Computed values

Al4InN2P3 in R3m, No. 160, (11-20) facet, 5.5 Å thin film
functional: r2SCAN+rVV10
electron affinity: 4.4 eV